Calculated properties

With PBEsol on r2SCAN geometries, we obtain for C_As at the (110) APB in indium arsenide (F-43m) (with an in-plane translation away from the ideal structure, q = -1) (remark: not checked against measurements; the reference site may not be converged) an E_seg at the site nearest the fault plane, negative for binding of -0.088 eV and a ΔE_seg at the r2SCAN-preferred site near the fault (not the lowest-energy site in the present method), negative if bound of -0.057 eV.
With HSE06 on r2SCAN geometries (VASP), we obtain for Sb solute atom at an B lattice site, coherent TB on (111), in boron arsenide (F-43m) (rotational twin, defect charge q = 0) (remark: not checked against measurements) an E_seg at the site nearest the fault plane, negative for binding of -0.025 eV and a ΔE_seg (most favorable site near the fault, negative = segregation favored) of -0.423 eV.
Calculations on the He interstitial at a 3SSF(5,3) on (0001) in silicon carbide (P6₃mc) (4H polytype, Zhdanov notation read towards the Si face, charge state 0) with r2SCAN (VASP) (remark: not checked against measurements) yield a segregation energy at the lowest site near the fault centre, negative if bound of -0.004 eV.
Calculations on Fe_B at the (111) intrinsic stacking fault in boron nitride (F-43m) (q = 0) with PBEsol on r2SCAN geometries (remark: not checked against measurements; the reference site may not be converged; the guest's magnetic state differs between sites; this method finds another magnetic state) yield an E_seg at the site nearest the fault plane, negative for binding of -0.452 eV and a ΔE_seg at the r2SCAN-preferred site near the fault (not the lowest-energy site in the present method), negative if bound of -0.130 eV.
With BEEF-vdW on rescaled rev-vdW-DF2 geometries, we obtain for one Sn atom in Ti(0001) (substitutional site, top surface layer) (remark: the same calculation in rev-vdW-DF2 missed its lab check on pure metals; magnetic, but relaxed without spin; reference state: magnetic, but relaxed without spin) a segregation energy relative to the equivalent site 4.5 Å below the surface (negative if this site is favored) of -1.29 eV.
With r2SCAN+rVV10 on rescaled rev-vdW-DF2 geometries, we obtain for Ru in place of one Al atom in the top plane of the Al/Ru-terminated RuAl(110) surface (remark: the same calculation in rev-vdW-DF2 missed its lab check on pure metals; the slab may have a lower magnetic state; reference state: magnetic, but relaxed without spin) a segregation energy relative to the equivalent site 4.2 Å below the surface (negative if this site is favored) of -0.04 eV.
With r2SCAN+rVV10 on rescaled rev-vdW-DF2 geometries, we obtain for one Ir atom filling a single Si vacancy in the uppermost plane of the Co/Si-terminated CoSi (100) facet (remark: the same calculation in rev-vdW-DF2 missed its lab check on pure metals; the slab may have a lower magnetic state) a segregation energy relative to the equivalent site 4.4 Å below the surface (negative if this site is favored) of -0.61 eV.
With r2SCAN (VASP), we obtain for Mg solute atom at an Cd lattice site near the I2 SF on (0001) of cadmium selenide (P6₃mc) (q = 0) (remark: not checked against measurements) an E_seg at the site nearest the fault plane, negative for binding of 0.006 eV and a ΔE_seg (most favorable site near the fault, negative = segregation favored) of 0.002 eV.
With RPBE on rescaled rev-vdW-DF2 geometries, we obtain for Ta substituting for one Si atom at a depth of 0.4 Å in Sc-terminated ScSi(010) (axes c < a < b) (remark: the same calculation in rev-vdW-DF2 missed its lab check on pure metals; reference state: run without spin, though it may be magnetic) a segregation energy relative to the equivalent site 5.4 Å below the surface (negative if this site is favored) of -0.23 eV.
Calculations on C on B's site at the coherent twin boundary on (111) in BP (F-43m) (a rotation twin, charge +1) with HSE06 on r2SCAN geometries (VASP) (remark: not checked against measurements; uncertain by about 0.005 eV from the potential step across the fault) yield a dopant segregation energy at the site closest to the fault plane, taken from the side of the polar fault with the lower dopant energy, negative values meaning segregation is favored of 0.045 eV and a dopant segregation energy at the most favorable site near the fault, taken from the side of the polar fault with the lower dopant energy, negative values meaning segregation is favored of 0.012 eV.
With r2SCAN meta-GGA, we obtain for interstitial sodium at an intrinsic stacking fault on the (111) plane of zinc sulphide (F-43m) (q = +1) (remark: not checked against measurements) a minimum segregation energy over sites in the planar fault, for the side of the polar fault on which the defect has the lower energy, negative if bound to the fault of -0.419 eV.
Calculations on Ti solute atom at an Ag lattice site, coherent TB on (111), in silver (Fm-3m) with PBEsol on r2SCAN geometries (remark: not checked against measurements; this method finds another magnetic state) yield an E_seg at the site nearest the fault plane, negative for binding of 0.042 eV and a ΔE_seg (most favorable site near the fault, negative = segregation favored) of 0.007 eV.
Calculations on the NiSi(111) slab with one Sc atom substituted at the Ni site 0.3 Å below its Ni/Si-terminated surface (axis convention b < a < c, Sc relaxes away from the substitutional site) with rev-vdW-DF2 (remark: this method missed its lab check on pure metals; a host atom moved far off its site; reference state: metastable, as a structure with a displaced host atom lies lower) yield a segregation energy relative to the equivalent site 4.0 Å below the surface (negative if this site is favored) of -1.89 eV.
With r2SCAN (VASP), we obtain for Mn solute atom at an In lattice site, coherent TB on (111), in indium phosphide (F-43m) (rotational twin, defect charge q = -1) (remark: not checked against measurements; a relaxation didn't converge; uncertain by about 0.005 eV from the potential step across the fault) a dopant segregation energy at the site closest to the fault plane, taken from the side of the polar fault with the lower dopant energy, negative values meaning segregation is favored of 0.005 eV and a dopant segregation energy at the most favorable site near the fault, taken from the side of the polar fault with the lower dopant energy, negative values meaning segregation is favored of -0.001 eV.
With BEEF-vdW on rescaled rev-vdW-DF2 geometries, we obtain for Sn_Al in NiAl(100) (Al-terminated, top-plane site) (remark: the same calculation in rev-vdW-DF2 missed its lab check on pure metals) a segregation energy relative to the equivalent site 5.7 Å below the surface (negative if this site is favored) of -2.03 eV.
With RPBE on r2SCAN geometries, we obtain for Te solute atom at an Os lattice site near the I2 SF on (0001) of osmium (P6₃/mmc) (remark: not checked against measurements; the reference site may not be converged) an E_seg at the site nearest the fault plane, negative for binding of -1.017 eV.
With r2SCAN meta-GGA, we obtain for V on W's site at the top of the slip by 1/2[11-1] on (112) in W (Im-3m) (remark: not checked against measurements) an E_seg at the site nearest the fault plane, negative for binding of 0.055 eV.
With PBEsol on r2SCAN geometries, we obtain for C replacing N at the metal-centered coherent twin boundary (cations on the twin plane), (111), in zirconium nitride (Fm-3m) (remark: not checked against measurements; the reference site may not be converged) an E_seg at the site nearest the fault plane, negative for binding of 0.053 eV and a ΔE_seg (most favorable site near the fault, negative = segregation favored) of -0.037 eV.